{"formula": "Bi2ZrS4", "sg": "R-3m, #166", "xc": "r2SCAN+rVV10", "net moment [μB/atom]": 0.0}
{"formula": "TiBrCl", "sg": "C2/m, #12", "xc": "r2SCAN", "net moment [μB/atom]": 0.0}
{"formula": "BaNi3O6", "sg": "C2/m, #12", "xc": "r2SCAN+U", "net moment [μB/atom]": 0.0}
{"formula": "NaLaO2", "sg": "I41/amd", "xc": "HSE06", "net moment [μB/atom]": 0.0}
{"formula": "K4FeTe3O12", "sg": "R3m, #160", "xc": "r2SCAN", "net moment [μB/atom]": 0.0}
{"formula": "CaReO3", "sg": "P-1", "xc": "r2SCAN", "net moment [μB/atom]": 0.0}
{"formula": "tripotassium hexafluoronickelate", "sg": "P2_1/c, #14", "xc": "r2SCAN+U", "net moment [μB/atom]": 0.0}
{"formula": "EuYAl2O6", "sg": "Pmc21", "xc": "PBE", "net moment [μB/atom]": 0.6}
{"formula": "PdPtSnO6", "sg": "R3, #146", "xc": "r2SCAN+rVV10", "net moment [μB/atom]": 0.0}
{"formula": "CaFe3O6", "sg": "C2/c", "xc": "r2SCAN", "net moment [μB/atom]": 0.0}
{"formula": "Ni2OF2", "sg": "P-3m1", "xc": "r2SCAN+rVV10", "net moment [μB/atom]": 0.0}
{"formula": "NiAs-type nickel sulphide", "xc": "r2SCAN", "net moment [μB/atom]": 0.0}